Computed values

When an O atom (bonded to 2 In and 2 Zn; to 3 In and 1 Zn without the defect; 2.64 Å from the defect) at interstitial H (charge +1; as a hydroxyl; nearest metals Ga at 2.4 Å, Zn at 2.5 Å, In at 2.9 Å, Zn at 3.0 Å and Ga at 3.3 Å) in InGaZnO<sub>4</sub> (amorphous, quench rate = 3 K/ps) is calculated with r2SCAN (remark: such values missed their lab check; a learned potential made the glass), the ¹⁷O quadrupole coupling C_Q (eQV_zz/h) is 3.18 MHz and the asymmetry η<sub>Q</sub> of the quadrupole coupling tensor is 0.87. When an O atom (bonded to 2 In and 1 Ga at 1.81 to 2.17 Å) in amorphous In-Ga oxide (In:Ga = 1:1) (defect-free, quenched sample 6) is calculated with r²SCAN with semicore states (remark: such values missed their lab check; a learned potential made the glass), the ¹⁷O quadrupole coupling C_Q (eQV_zz/h) is 4.66 MHz. We ran r²SCAN with semicore states on an O atom (bonded to 1 Ga and 3 Zn at 1.84 to 2.48 Å) in amorphous In-Ga-Zn-O (In:Ga:Zn = 1:1:4) (non-defective cell, melt-quench realization 6) (remark: such values missed their lab check; a learned potential made the glass; the sign means little, as η is near 1) and found that its ¹⁷O quadrupole coupling C_Q (eQV_zz/h) is 3.35 MHz. When an O atom (bonded to 3 In and 1 Zn; 2.51 Å from the defect) at an O vacancy holding two H (charge 0; as two H on metals; the missing O was bonded to 3 In and 1 Zn; nearest metals In at 2.0 Å, Zn at 2.1 Å, In at 2.2 Å, In at 2.3 Å and Zn at 3.6 Å) in amorphous In-Ga-Zn-O (In:Ga:Zn = 2:1:2) is calculated with LAK on r²SCAN geometries (remark: such values missed their lab check; a learned potential made the glass), the ¹⁷O quadrupole coupling C_Q (eQV_zz/h) is 1.73 MHz. When an O atom (bonded to 3 In and 1 Zn; 3.46 Å from the defect) at an O vacancy (charge +2; the missing O was bonded to 4 In; nearest metals In at 2.1 Å, In at 2.3 Å, In at 2.5 Å, In at 2.6 Å and In at 3.3 Å) in amorphous InZnO_x (In/Zn = 2/1) is calculated with LAK on r²SCAN geometries (remark: such values missed their lab check; a learned potential made the glass), the ¹⁷O quadrupole coupling C_Q (eQV_zz/h) is 2.28 MHz. When an O atom (bonded to 3 Ga at 1.87 to 1.93 Å) in amorphous In-Ga-Zn oxide (In:Ga:Zn = 3:2:1) (defect-free, quenched sample 6) is calculated with LAK on r²SCAN geometries (remark: such values missed their lab check; a learned potential made the glass), the ¹⁷O quadrupole coupling C_Q (eQV_zz/h) is 5.27 MHz. When an O atom (bonded to 1 Ga and 3 Zn at 1.93 to 2.04 Å) in amorphous GaZnO_x (Ga/Zn = 1/2) (non-defective cell, melt-quench realization 5) is calculated with LAK on r²SCAN geometries (remark: such values missed their lab check; a learned potential made the glass), the ¹⁷O quadrupole coupling C_Q (eQV_zz/h) is -2.04 MHz. When an O atom (bonded to 2 In and 1 Zn; 1.53 Å from the defect) at interstitial H (charge +1; as a hydroxyl; nearest metals In at 2.6 Å, Zn at 2.6 Å, In at 2.6 Å, In at 2.7 Å and In at 3.2 Å) in amorphous InZnO_x (In/Zn = 1/1) is calculated with LAK on r²SCAN geometries (remark: such values missed their lab check; a learned potential made the glass), the ¹⁷O quadrupole coupling C_Q (eQV_zz/h) is 2.68 MHz. When an O atom (bonded to 1 In, 1 Ga and 2 Zn; to 1 Ga and 2 Zn without the defect; 2.61 Å from the defect) at two interstitial H from a split H2 (charge 0; as one H on metal and a hydroxyl; the metals nearest to either H are Zn at 1.7 Å, Zn at 1.8 Å, Zn at 2.2 Å, In at 2.6 Å and In at 2.8 Å) in amorphous In-Ga-Zn-O (In:Ga:Zn = 2:1:3) is calculated with LAK on r²SCAN geometries (remark: such values missed their lab check; a learned potential made the glass), the ¹⁷O quadrupole coupling C_Q (eQV_zz/h) is -1.88 MHz. We ran r²SCAN with semicore states on an O atom (bonded to 3 Ga at 1.84 to 1.96 Å) in amorphous GaZnO_x (Ga/Zn = 2/1) (non-defective cell, melt-quench realization 8) (remark: such values missed their lab check; a learned potential made the glass) and found that its ¹⁷O quadrupole coupling C_Q (eQV_zz/h) is 4.75 MHz. When an O atom (bonded to 1 In and 3 Zn at 1.92 to 2.27 Å) in amorphous In-Ga-Zn oxide (In:Ga:Zn = 5:1:6) (defect-free, quenched sample 6) is calculated with r²SCAN with semicore states (remark: such values missed their lab check; a learned potential made the glass; the sign means little, as η is near 1), the ¹⁷O quadrupole coupling C_Q (eQV_zz/h) is 1.13 MHz. When an O atom (bonded to 3 In; 3.51 Å from the defect) at interstitial H (charge +1; as a hydroxyl; nearest metals Zn at 2.5 Å, In at 2.8 Å, In at 2.9 Å, In at 2.9 Å and In at 3.0 Å) in amorphous In-Ga-Zn-O (In:Ga:Zn = 10:1:1) is calculated with LAK on r²SCAN geometries (remark: such values missed their lab check; a learned potential made the glass), the ¹⁷O quadrupole coupling C_Q (eQV_zz/h) is 3.23 MHz.